crystal	space group	case	method	substitutional energy [eV]
CaCuO2	No. 123	Pd_Cu, 1 out of 8	r2SCAN	0.79